* In$_3$GaSe$_2$S$_2$ [R3m], pressurized to 3 GPa: vdW-DF-cx calculated band gap 0.64 eV
* Na2BaSnBr6 [R3]: DFT-LDA calculated band gap 3.29 eV
* Zr2SSe3 [P-1]: hybrid DFT (HSE06) calculated band gap 1.04 eV
* VMn$_3$In$_2$C$_2$ [P3m1]: DFT (PBEsol) calculated band gap 0.00 eV
* In$_2$Te [Cmcm], under biaxial strain of -1% in the (100) plane: vdW-DF-cx calculated band gap 0.00 eV
* Li$_3$BiS$_4$ [I$\bar{4}$2m]: evGW@r2SCAN calculated band gap 3.09 eV
* MgBe$_2$ZnS$_4$ [P$\bar{4}$2m], under biaxial strain of -1% in the (001) plane: hybrid DFT (HSE06) calculated band gap 4.15 eV
* Ta$_3$Ti$_3$Ge$_2$Si [P$\bar{6}$2m]: DFT (PBEsol) calculated band gap 0.00 eV